Simulation summary

Task: estimate the RPBE on rescaled r²SCAN geometries result for a freestanding 0.63-nm-thick (110)-oriented thin film of RuAl (ruthenium aluminide) (space group Pm-3m, No. 221) (3 atomic planes, ordered array of 7.9 F adatoms per nm² on the upper surface, at 300 K, current flow in the [1-10] direction) (remark: not checked against measurements).
Answer: width-normalised Sharvin conductance GSh/W 5.33 G₀/nm, conductance per unit cross-section in the ballistic limit 0.645 ×10¹⁵ S/m², ballistic G/A as a fraction of the bulk value 0.486, CRTA conductivity divided by the bulk value at identical τ 0.262 and ballistic conductance relative to the clean film along the same crystal direction 0.737

Q: What does r²SCAN give for a freestanding 1.41-nm-thick (110)-oriented thin film of Nb (niobium metal) (space group Im-3m, No. 229) (d = 6 ML, current parallel to [001], T = 300 K) (remark: not checked against measurements)?
A: The width-normalised Sharvin conductance GSh/W is 29.5 G₀/nm, the conductance per unit cross-section in the ballistic limit is 1.62 ×10¹⁵ S/m², the ballistic G/A as a fraction of the bulk value is 0.850 and the CRTA conductivity divided by the bulk value at identical τ is 0.787.

Q: What does r²SCAN give for a freestanding 1.84-nm-thick (110)-oriented thin film of CuAl₂ (copper dialuminide) (space group I4/mcm, No. 140) (17 atomic layers, Al termination on both faces, as-cut d12 = 1.35 Å to the subsurface Al layer, ordered F overlayer on the top face, coverage 4.9 atoms nm⁻², T = 300 K, I ∥ [001]) (remark: not checked against measurements)?
A: The width-normalised ballistic conductance for a chemical potential shift of -0.2 eV is 15.6 G₀/nm, the width-normalised ballistic conductance for a chemical potential shift of -0.1 eV is 15.4 G₀/nm, the width-normalised ballistic conductance for a chemical potential shift of +0.1 eV is 15.0 G₀/nm and the width-normalised ballistic conductance for a chemical potential shift of +0.2 eV is 15.4 G₀/nm.

Task: estimate the RPBE on rescaled r²SCAN geometries result for a freestanding 0.75-nm-thick (110)-oriented thin film of CoSi₂ (cobalt disilicide) (space group Fm-3m, No. 225) (4 atomic planes, ordered array of 5 F adatoms per nm² on the upper surface, at 300 K, current flow in the [1-10] direction) (remark: not checked against measurements).
Answer: width-normalised Sharvin conductance GSh/W 5.52 G₀/nm, conductance per unit cross-section in the ballistic limit 0.561 ×10¹⁵ S/m², ballistic G/A as a fraction of the bulk value 0.717, CRTA conductivity divided by the bulk value at identical τ 0.395 and ballistic conductance relative to the clean film along the same crystal direction 0.770

Q: What does PBEsol on rescaled r²SCAN geometries give for a freestanding 0.68-nm-thick (110)-oriented thin film of MoSi₂ (molybdenum disilicide) (space group I4/mmm, No. 139) (3 atomic planes, ordered array of 5.6 N adatoms per nm² on the upper surface, at 300 K, current flow in the [1-1-1] direction) (remark: not checked against measurements)?
A: The width-normalised Sharvin conductance GSh/W is 4.00 G₀/nm, the conductance per unit cross-section in the ballistic limit is 0.457 ×10¹⁵ S/m², the ballistic G/A as a fraction of the bulk value is 2.94, the CRTA conductivity divided by the bulk value at identical τ is 1.90 and the ballistic conductance relative to the clean film along the same crystal direction is 0.745.

Q: What does PBEsol on rescaled r²SCAN geometries give for a freestanding 0.49-nm-thick (100)-oriented thin film of Ni₂Si (dinickel silicide) (space group Pnma, No. 62) (12 atomic planes, both surfaces truncated at the Ni plane 0.63 Å above the next Ni plane, current in the [010] direction at 300 K) (remark: not checked against measurements)?
A: The width-normalised Sharvin conductance GSh/W is 5.26 G₀/nm, the conductance per unit cross-section in the ballistic limit is 0.827 ×10¹⁵ S/m², the ballistic G/A as a fraction of the bulk value is 1.25 and the CRTA conductivity divided by the bulk value at identical τ is 0.893.

Task: estimate the RPBE on rescaled r²SCAN geometries result for a freestanding 4.05-nm-thick (111)-oriented thin film of Au (gold) (space group Fm-3m, No. 225) (d = 17 ML, current parallel to [1-21], T = 300 K) (remark: not checked against measurements).
Answer: width-normalised Sharvin conductance GSh/W 42.4 G₀/nm, conductance per unit cross-section in the ballistic limit 0.798 ×10¹⁵ S/m², ballistic G/A as a fraction of the bulk value 0.954 and CRTA conductivity divided by the bulk value at identical τ 0.945

Task: estimate the r²SCAN result for a freestanding 0.77-nm-thick (100)-oriented thin film of Ir (iridium) (space group Fm-3m, No. 225) (4 atomic planes, ordered array of 6.7 F adatoms per nm² on the upper surface, at 300 K, current flow in the [011] direction) (remark: not checked against measurements).
Answer: width-normalised ballistic conductance for a chemical potential shift of -0.2 eV 14.3 G₀/nm, width-normalised ballistic conductance for a chemical potential shift of -0.1 eV 14.6 G₀/nm, width-normalised ballistic conductance for a chemical potential shift of +0.1 eV 13.4 G₀/nm and width-normalised ballistic conductance for a chemical potential shift of +0.2 eV 11.8 G₀/nm

Task: estimate the PBEsol on rescaled r²SCAN geometries result for a freestanding 0.63-nm-thick (001)-oriented thin film of IrSi (iridium monosilicide) (space group Pnma, No. 62) (8 atomic layers thick, terminated on each side by Si 0.89 Å above the next Ir plane before relaxation, current in the [100] direction at 300 K) (remark: not checked against measurements).
Answer: width-normalised ballistic conductance for a chemical potential shift of -0.2 eV 3.60 G₀/nm, width-normalised ballistic conductance for a chemical potential shift of -0.1 eV 2.36 G₀/nm, width-normalised ballistic conductance for a chemical potential shift of +0.1 eV 1.82 G₀/nm and width-normalised ballistic conductance for a chemical potential shift of +0.2 eV 1.61 G₀/nm

Q: What does RPBE on rescaled r²SCAN geometries give for a freestanding 0.67-nm-thick (010)-oriented thin film of NiSi (nickel monosilicide) (space group Pnma, No. 62) (4 atomic planes, ordered array of 3.5 F adatoms per nm² on the upper surface, at 300 K, current flow in the [100] direction) (remark: not checked against measurements)?
A: The width-normalised ballistic conductance for a chemical potential shift of -0.2 eV is 3.68 G₀/nm, the width-normalised ballistic conductance for a chemical potential shift of -0.1 eV is 3.85 G₀/nm, the width-normalised ballistic conductance for a chemical potential shift of +0.1 eV is 5.08 G₀/nm and the width-normalised ballistic conductance for a chemical potential shift of +0.2 eV is 5.07 G₀/nm.

Task: estimate the r²SCAN result for a freestanding 3.07-nm-thick (111)-oriented thin film of Al₃Sc (scandium trialuminide) (space group Pm-3m, No. 221) (d = 13 ML, current parallel to [10-1], T = 300 K) (remark: not checked against measurements).
Answer: width-normalised Sharvin conductance GSh/W 14.9 G₀/nm, conductance per unit cross-section in the ballistic limit 0.377 ×10¹⁵ S/m², ballistic G/A as a fraction of the bulk value 0.659 and CRTA conductivity divided by the bulk value at identical τ 0.459

Q: What does RPBE on rescaled r²SCAN geometries give for a free-standing 0.69 nm thick (111) film of Al (space group Fm-3m) (3 atomic layers, with 7.3 H atoms/nm² adsorbed in an ordered layer on the top face, 300 K, current along [10-1]) (remark: not checked against measurements)?
A: The width-normalised Sharvin conductance GSh/W is 7.75 G₀/nm, the conductance per unit cross-section in the ballistic limit is 0.853 ×10¹⁵ S/m², the ballistic G/A as a fraction of the bulk value is 0.592, the CRTA conductivity divided by the bulk value at identical τ is 0.376 and the ballistic conductance relative to the clean film along the same crystal direction is 0.723.

Task: estimate the r²SCAN result for a freestanding 1.48-nm-thick (100)-oriented thin film of TiN (titanium mononitride) (space group Fm-3m, No. 225) (d = 7 ML, current parallel to [001], T = 300 K) (remark: not checked against measurements).
Answer: width-normalised Sharvin conductance GSh/W 21.9 G₀/nm, conductance per unit cross-section in the ballistic limit 1.14 ×10¹⁵ S/m², ballistic G/A as a fraction of the bulk value 1.02 and CRTA conductivity divided by the bulk value at identical τ 0.915

Q: What does PBEsol on rescaled r²SCAN geometries give for a freestanding 0.7-nm-thick (10-10)-oriented thin film of Ru (ruthenium metal) (space group P6₃/mmc, No. 194) (6 atomic planes, top and bottom Ru-terminated and truncated 0.78 Å above the next plane, [1-210] transport at 300 K) (remark: not checked against measurements; functionals differ widely on its moments)?
A: The width-normalised Sharvin conductance GSh/W is 17.0 G₀/nm, the conductance per unit cross-section in the ballistic limit is 1.88 ×10¹⁵ S/m², the ballistic G/A as a fraction of the bulk value is 1.28 and the CRTA conductivity divided by the bulk value at identical τ is 0.829.

Task: estimate the PBEsol on rescaled r²SCAN geometries result for a free-standing 0.46 nm thick (111) film of Mo3Al (space group Pm-3n) (7 atomic layers, both faces Al-terminated, 300 K, current along [1-21]) (remark: not checked against measurements).
Answer: width-normalised ballistic conductance for a chemical potential shift of -0.2 eV 1.14 G₀/nm, width-normalised ballistic conductance for a chemical potential shift of -0.1 eV 2.02 G₀/nm, width-normalised ballistic conductance for a chemical potential shift of +0.1 eV 2.40 G₀/nm and width-normalised ballistic conductance for a chemical potential shift of +0.2 eV 2.50 G₀/nm

Q: What does r²SCAN give for a freestanding 0.63-nm-thick (100)-oriented thin film of Mo (molybdenum) (space group Im-3m, No. 229) (4 atomic planes, ordered array of 10.1 N adatoms per nm² on the upper surface, at 300 K, current flow in the [011] direction) (remark: not checked against measurements; magnetic here, unlike the bulk, perhaps spuriously; functionals differ widely on its moments)?
A: The width-normalised Sharvin conductance GSh/W is 7.97 G₀/nm, the conductance per unit cross-section in the ballistic limit is 0.979 ×10¹⁵ S/m², the ballistic G/A as a fraction of the bulk value is 0.851, the CRTA conductivity divided by the bulk value at identical τ is 0.468, the majority-spin fraction of the ballistic conductance is 53 % and the ballistic conductance relative to the clean film along the same crystal direction is 0.883.

Q: What does PBEsol on rescaled r²SCAN geometries give for a free-standing 0.59 nm thick (001) film of NbAs (space group I41md) (4 atomic layers, unlike faces with the top one Nb-terminated, 300 K, current along the more conductive in-plane <100> axis) (remark: not checked against measurements)?
A: The width-normalised ballistic conductance for a chemical potential shift of -0.2 eV is 5.33 G₀/nm, the width-normalised ballistic conductance for a chemical potential shift of -0.1 eV is 4.74 G₀/nm, the width-normalised ballistic conductance for a chemical potential shift of +0.1 eV is 4.70 G₀/nm and the width-normalised ballistic conductance for a chemical potential shift of +0.2 eV is 3.23 G₀/nm.

Task: estimate the PBEsol on rescaled r²SCAN geometries result for a freestanding 0.68-nm-thick (110)-oriented thin film of WSi₂ (tungsten disilicide) (space group I4/mmm, No. 139) (3 atomic planes, ordered array of 5.6 O adatoms per nm² on the upper surface, at 300 K, current flow in the [1-1-1] direction) (remark: not checked against measurements).
Answer: width-normalised ballistic conductance for a chemical potential shift of -0.2 eV 7.43 G₀/nm, width-normalised ballistic conductance for a chemical potential shift of -0.1 eV 7.37 G₀/nm, width-normalised ballistic conductance for a chemical potential shift of +0.1 eV 4.59 G₀/nm and width-normalised ballistic conductance for a chemical potential shift of +0.2 eV 3.90 G₀/nm

Q: What does PBEsol + non-self-consistent spin-orbit coupling on rescaled r²SCAN geometries give for a freestanding 1.75-nm-thick (0001)-oriented thin film of MoP (molybdenum phosphide) (space group P-6m2, No. 187) (thickness 11 atomic layers, two Mo-terminated surfaces, plus an ordered top-side O adlayer, areal density 5.5 at./nm², T = 300 K, I ∥ [1-100]) (remark: not checked against measurements)?
A: The width-normalised Sharvin conductance GSh/W is 12.5 G₀/nm, the conductance per unit cross-section in the ballistic limit is 0.556 ×10¹⁵ S/m², the ballistic G/A as a fraction of the bulk value is 0.897, the CRTA conductivity divided by the bulk value at identical τ is 0.564 and the ballistic conductance relative to the clean film along the same crystal direction is 0.895.

Q: What does PBEsol + non-self-consistent spin-orbit coupling on rescaled r²SCAN geometries give for a freestanding 1.05-nm-thick (110)-oriented thin film of RhAl (rhodium aluminide) (space group Pm-3m, No. 221) (d = 5 ML, current parallel to [1-10], T = 300 K) (remark: not checked against measurements)?
A: The width-normalised Sharvin conductance GSh/W is 4.83 G₀/nm, the conductance per unit cross-section in the ballistic limit is 0.356 ×10¹⁵ S/m², the ballistic G/A as a fraction of the bulk value is 0.845 and the CRTA conductivity divided by the bulk value at identical τ is 0.713.

Q: What does RPBE on rescaled r²SCAN geometries give for a freestanding 0.43-nm-thick (001)-oriented thin film of TiSi₂ (titanium disilicide) (space group Fddd, No. 70) (cell axes a, b, c in order of increasing length, atomic layers: 2, temperature: 300 K, transport direction: [100]) (remark: not checked against measurements)?
A: The width-normalised Sharvin conductance GSh/W is 4.75 G₀/nm, the conductance per unit cross-section in the ballistic limit is 0.855 ×10¹⁵ S/m², the ballistic G/A as a fraction of the bulk value is 1.29 and the CRTA conductivity divided by the bulk value at identical τ is 0.983.

Task: estimate the PBEsol on rescaled r²SCAN geometries result for a freestanding 3.05-nm-thick (001)-oriented thin film of TiAl (titanium aluminide) (space group P4/mmm, No. 123) (indices of the four-atom cell, 15 atomic layers, both faces Al-terminated, 300 K, current along [100]) (remark: not checked against measurements).
Answer: width-normalised ballistic conductance for a chemical potential shift of -0.2 eV 30.9 G₀/nm, width-normalised ballistic conductance for a chemical potential shift of -0.1 eV 31.0 G₀/nm, width-normalised ballistic conductance for a chemical potential shift of +0.1 eV 26.6 G₀/nm and width-normalised ballistic conductance for a chemical potential shift of +0.2 eV 24.3 G₀/nm

Q: What does r²SCAN give for a free-standing 0.64 nm thick (110) film of IrAl (space group Pm-3m) (3 atomic layers, with 7.9 O atoms/nm² adsorbed in an ordered layer on the top face, 300 K, current along [001]) (remark: not checked against measurements)?
A: The width-normalised Sharvin conductance GSh/W is 7.32 G₀/nm, the conductance per unit cross-section in the ballistic limit is 0.893 ×10¹⁵ S/m², the ballistic G/A as a fraction of the bulk value is 2.77, the CRTA conductivity divided by the bulk value at identical τ is 2.36 and the ballistic conductance relative to the clean film along the same crystal direction is 0.835.

Task: estimate the r²SCAN on rescaled PBEsol geometries result for a freestanding 0.52-nm-thick (100)-oriented thin film of Co (cobalt) (space group Fm-3m, No. 225) (d = 3 ML, current parallel to [011], T = 300 K) (remark: not checked against measurements).
Answer: width-normalised Sharvin conductance GSh/W 7.97 G₀/nm, conductance per unit cross-section in the ballistic limit 1.17 ×10¹⁵ S/m², ballistic G/A as a fraction of the bulk value 0.902, CRTA conductivity divided by the bulk value at identical τ 1.01 and majority-spin fraction of the ballistic conductance 56 %